Computed values

Hf2Sb [I4/mmm, No. 139], (001) face, 9.4 Å film; DFT-LDA; work function φ: 4.29 eV
Ir2Ni4In2C [P4/mmm, No. 123], neutral indium-on-iridium antisite defect (In_Ir), 36-atom cell; r2SCAN meta-GGA; mean outward relaxation of the nearest neighbours around the defect: 0.154 Å; maximum atomic displacement in the host lattice: 0.154 Å
Sc3Hf4Zr4 [Immm]; r2SCAN meta-GGA; lattice constant a: 3.201 Å; unit-cell edge length b: 4.505 Å; lattice parameter c: 35.42 Å; density ρ: 7.890 g/cc; mean NN distance: 3.119 Å; shortest nearest-neighbor distance: 3.093 Å
SrVO3 [P21/m, No. 11]; PBEsol+DMFT; maximum PM-phase persistent d-shell moment: 1.000 μ_B; largest instantaneous d-shell magnetic moment: 1.580 μ_B
AgCuTl2Cl6 [I4/mmm], (100) surface, 13.7 Å film; optPBE-vdW; calculated band gap: 0.00 eV
Co3Cu4 [R-3m, No. 166]; PBEsol+DMFT; maximum PM-phase persistent d-shell moment: 1.029 μ_B; largest instantaneous d-shell magnetic moment: 1.664 μ_B
Rb2WClBr5 [I4mm, No. 107]; rMS-RPBEl (remark: doubtful: a missing or small moment may come from starting with too little spin, or none); density of states within about 0.4 eV of the Fermi energy: 0.834 states/eV per atom
HfRuSi [Pnma], (010) surface, 8.1 Å film; r2SCAN+SOC; E_surf: 2.68 J/m2
Ba2PtSi [Amm2], (010) surface, 10.1 Å film; SG4; density of states within about 0.2 eV of the Fermi energy: 0.798 states/eV per atom
LaAuZnAs2 [P3m1, No. 156], (11-20) face, 4.3 Å film; GGA-PBEsol; calculated lowest direct band-gap energy E_dir: 1.109 eV
Al8AsSb7 [P3m1], Sn substituting for Sb (site 2 of 7), 1 in 21; r2SCAN-L (remark: doubtful: it includes the strain energy of another functional's geometry); energy of substitution: 1.28 eV
RaCd2As2 [P-3m1, No. 164]; PET-MAD-S 1.6 (machine-learned potential); Voigt–Reuss–Hill shear modulus: 14.39 GPa; VRH-averaged elastic modulus E: 39.00 GPa; elastic constant C11: 74.25 GPa; elastic constant C12: 28.02 GPa; elastic constant C13: 31.92 GPa; elastic constant C33: 71.30 GPa
HfZrO4 [P4/nbm]; GGA-PBEsol; calculated band gap: 3.83 eV
Ag13In2 [P-1, No. 2]; r2SCAN+SOC; density of states within about 0.4 eV of the Fermi energy: 0.266 states/eV per atom
Fr2AsOF5 [I4mm, No. 107], (100) face, 12.7 Å film; r2SCAN meta-GGA (remark: doubtful: the cell isn't fully relaxed); ionization potential (IP): 6.07 eV
LiCrBr4, neutral Cr-on-Li antisite in a sheet, 36-atom cell; GGA-PBEsol; total spin moment per cell: 23 μ_B; max. atomic spin moment ms: 3.285 μ_B
KAsF6 [C2/m, No. 12], (001) face, 8.4 Å film; r2SCAN meta-GGA; calculated lowest direct band-gap energy E_dir: 6.887 eV
InNiSb [F-43m], neutral In vacancy, 24-atom cell; r2SCAN+rVV10 (remark: doubtful); density of states within about 0.4 eV of the Fermi energy: 0.385 states/eV per atom
BaCaCdPAs [Cmc21]; BEEF-vdW; calculated lowest direct band-gap energy E_dir: 1.034 eV
La2Ni3PtGe4 [C222, No. 21], arsenic at the germanium position (As_Ge) (site 1 of 3), 1 in 12; SOGGA; density of states within about 0.4 eV of the Fermi energy: 0.622 states/eV per atom
ScPtZn [Cmcm, No. 63], neutral vacant zinc site (Va_Zn), 36-atom cell, from the pure elements; r2SCAN meta-GGA; E_f: 1.46 eV
Ba2Pt4InSn [P-3m1, No. 164]; r2SCAN meta-GGA; lattice constant a: 4.624 Å; lattice parameter c: 11.20 Å
SnGe4SSe4 [R3m, No. 160], (11-20) face, 7.9 Å film; HISS; calculated band gap: 1.55 eV
Al2S2Te [I41md]; HSE06 hybrid DFT; heat of formation: -1.00 eV per atom
ZrGe [Pnma, No. 62]; HSEsol; density of states within about 0.2 eV of the Fermi energy: 0.182 states/eV per atom
Ni5PdSi3 [Amm2, No. 38]; r2SCAN meta-GGA; calculated band gap: 0.00 eV
CaAgF4 [I41/a, No. 88], (001) face, 10.1 Å film; GGA-PBEsol; work function φ: 6.29 eV
Cd5ZnS6 [Pm, No. 6], aluminum at the cadmium position (Al_Cd) (site 1 of 5), 1 in 20; r2SCAN meta-GGA (remark: doubtful); energy of substitution: 0.22 eV
Mg3Cu2Zn2P4 [P-3m1], neutral P vacancy (7-fold site), 33-atom cell, from the pure elements; r2SCAN meta-GGA; E_f: 2.53 eV
PtAg3 [I4/mmm], (100) surface, 8.1 Å film; HSE12s+SOC; density of states within about 0.2 eV of the Fermi energy: 0.246 states/eV per atom
BaSr3Pd2Au [R3m]; GGA-PBEsol; density of states within about 0.4 eV of the Fermi energy: 0.597 states/eV per atom; ΔE_mix vs. R-3m Sr4Pd2Au and R-3m Ba4Pd2Au: 7.601 meV/atom
GeTiTe3, neutral vacant titanium site (Va_Ti) in a sheet, 30-atom cell; r2SCAN+D3(BJ); work function φ: 5.08 eV